Simulation summary

AlH2Cl adsorbed on Al-terminated Al3Ta(110) by detailed balance with unit sticking on RPBE//rev-vdW-DF2 (remark: the same calculation in rev-vdW-DF2 missed its lab check on binding energies) -> desorption rate constant at 200 °C, log10(k/s⁻¹) 0.5, desorption rate constant at 300 °C, log10(k/s⁻¹) 3.4, desorption rate constant at 400 °C, log10(k/s⁻¹) 5.4
amorphous In-Ga-Zn oxide (In:Ga:Zn = 1:4:1), Ga atom (bonded to 4 O; 3.18 Å from the defect) at an O vacancy (charge 0; the missing O was bonded to 1 In and 2 Ga; nearest metals In at 1.1 Å, Ga at 1.5 Å, Ga at 3.2 Å, Ga at 3.3 Å and Ga at 3.4 Å) by HSE06 on r2SCAN geometries (remark: such values missed their lab check; a learned potential made the glass; includes a lasting rearrangement of the glass) -> ⁷¹Ga quadrupolar coupling constant C_Q 22.7 MHz
bond scission of adsorbed CH3CH2CH that gives CH3CH2C* and H* on molybdenum (110) by rev-vdW-DF2 -> d(C–H) at the transition state for the bond being cleaved 1.48 Å, magnitude of the imaginary frequency at the transition state in the rigid-slab approximation 811 cm⁻¹, total net Bader charge of the adsorbed species in the TS geometry -0.91 e, ZPE correction to the forward barrier -0.08 eV
an isolated pair of neutral F and Y atoms, lowest electronic state found, classical scattering by the repulsive part of the potential, by centre-of-mass energy by scalar-relativistic MP2 (remark: not checked against measurements) -> transport cross section at 100 eV 2.74 Å², transport cross section at 300 eV 1.67 Å², transport cross section at 1000 eV 0.835 Å², transport cross section at 3000 eV 0.375 Å²
gaseous GeI3⁺, cation of: triiodogermyl radical by ωB97M-V//ωB97X-D3(BJ) -> ground-state multiplicity 1
bare TiN(100), reaction RuCp2 → C10H9Ru* + H* (by C-H scission, on the surface's metal atoms; RuCp2 = bis(cyclopentadienyl)ruthenium) at a full inhibitor layer of acetic acid (bound by AcOH → C2H3O2* + ½ H2; 5.6 per nm²), less one molecule per cell,, 1.78 nm² cell, gas at 10 Pa by transition-state theory on optB88-vdW//r2SCAN+rVV10 (remark: not checked against measurements; from a constrained structure, not a true saddle; with estimated vibrations) -> Arrhenius activation energy for reaction from the adsorbed state (250 °C) 1.42 eV, lg(k/s⁻¹) for the reaction starting from the adsorbed state, 250 °C -1.0, log10 of the fraction of impinging molecules that react at 250 °C -7.0
scission of surface-bound CH2NH2 into surface-bound CH2 and NH2 on the Co/Si termination of CoSi(100) by optB88-vdW//rev-vdW-DF2 (remark: the same calculation in rev-vdW-DF2 missed its lab check) -> ETS − EIS, with the adsorbed reactant as initial state 0.98 eV
EtOH adsorbed on Si(110), with one H on each top Si atom, coverage 0.80 per nm², intact by ωB97M-V//r2SCAN+rVV10 (remark: not checked against measurements) -> adsorption energy (negative if bound) -0.29 eV
chlorinated monoclinic HfO2(-111), with 9.2 Cl per nm², reaction Hf(OCH3)4* → Hf vacancy + Hf(OCH3)4(g) at a top Hf atom (originally bonded to 4 O and 3 Cl), 1.31 nm² cell by HSE06-D3(BJ)//r2SCAN+rVV10 (remark: not checked against measurements; a state may be metastable; includes the strain of a crowded layer; may include a rearrangement of the surface) -> desorption energy of the volatile etch product 3.72 eV
the gas-phase dissociation Mo(C2H4)(CO)3 → Mo(CO)3 + C2H4 by B2GP-PLYP-D3(BJ)//ωB97X-D3(BJ) (remark: not checked against measurements) -> bond dissociation energy at 0 K 1.34 eV
melt-quenched amorphous InGaZnO4 (quench rate 3 K/ps), Zn atom (bonded to 4 O at 1.90 to 2.05 Å), defect-free, quenched sample 1 by HSE06 on r2SCAN geometries (remark: such values missed their lab check; a learned potential made the glass) -> zinc-67 quadrupolar coupling C_Q 27.8 MHz
tetragonal (P42/nmc) Hf0.5Zr0.5O2 with Ti on 6.25% of the cation sites, clamped to the polar phase's (111) plane at -1% biaxial strain, in its own lowest orientation, one quasi-random Hf15Zr15Ti2O64 cell by r2SCAN+rVV10 (remark: the tetragonal cell is distorted, and is tetragonal only on average) -> average Bader charge of Ti 2.33 e, average Bader charge of Hf 2.73 e, average Bader charge of Zr 2.70 e, average Bader charge of O -1.35 e